Within rev-vdW-DF2, a 5-layer stack of BN in Ab Ca Ab Ba Ac stacking (atomic planes listed from the bottom, A/B/C for anions and a/b/c for cations) (remark: not checked against measurements) is found to have a lattice constant (fixed at the lone layer's) of 2.509 Å, an interlayer binding energy (per interface) of 21.28 meV/Å², an electrostatic potential step (vacuum above minus below) of 143.1 mV and an out-of-plane 2D polarization (positive upward) of 1.267 pC/m.